Our DFT code (r2SCAN) predicts that the NbN gate on 1.4 nm HfO2 with a 0.8 nm SiO2 interfacial layer (1 C + 2 N in the O plane, 2 Hf + 2 Y in the contact plane, 4 C in the 2nd plane) has a threshold voltage of -0.283 V and an effective WF of 3.92 eV. r2SCAN meta-GGA gives potassium lanthanum copper antimonide (KLaCu2Sb2) (P-3m1, no. 164) an average volume per atom of 27 Å^3/atom. r2SCAN meta-GGA predicts that Al2O3: α-Al2O3 with 1 N added and 3 O removed, in charge state +1, structure 61c7df has an energy relative to the starting structure of -0.18 eV. DFT (PBE) gives europium iridium boride (EuIr2B2) (I4/mmm, no. 139) a formation energy per atom of -0.6 eV atom⁻¹. VASP (PBEsol with hybrid band edges) gives MoTe2:Sb (N_Sb = 10^18.5 cm⁻³, T_growth = 800 °C, anion share = 0.3) (remark: an upper limit) a log10 of the compensating charge concentration in cm⁻³ of 12. r2SCAN meta-GGA gives the Sm-Ru-Be compound SmRu2Be2 (Fddd, no. 70) (no spin) a mass per unit volume of 7.82 g/cm^3 and a DOS at EF of 0.533 per eV per atom. r2SCAN+U predicts that sodium manganese oxide (NaMn2O4) (P2/m, no. 10) (remark: the magnetic order is undecided) has a maximum local magnetic moment of 3.37 Bohr magnetons, a net magnetization of 0.95 T and an energy gain of the FM state over the most stable alternative spin configuration of 0.0 meV per magnetic atom. DFT-LDA gives cobalt nickel ruthenium phosphide (Co3Ni2RuP3) (Amm2, no. 38) a formation energy per atom of -0.6 eV atom⁻¹.